At the optB88-vdW//rev-vdW-DF2 level, the elementary step *CH3CCH → *CH2CCH + *H on tetragonal-phase MoSi2(110) with mixed Mo/Si termination (remark: the same calculation in rev-vdW-DF2 missed its lab check) shows an activation barrier from the adsorbed reactant of 1.01 eV and an energy of the transition state relative to the gas-phase reactant of -1.88 eV. According to RPBE//rev-vdW-DF2, SiH3Cl* dissociation to SiH2Cl* and H* on the Ni/Si-terminated NiSi(111) surface at a preadsorbed CH2CHCH2 coverage of 1.7 nm⁻² (surface cell area 1.16 nm²) (remark: the barrier may be too low, as DFT didn't follow the whole path; the reactant is unbound in this method, so this means little) has an activation barrier from the adsorbed reactant of 0.03 eV.